DFT results

Formula, Symmetry, Method, Energy of formation [eV per atom]
Ba2HgSn, Fm-3m, r2SCAN+rVV10, -0.8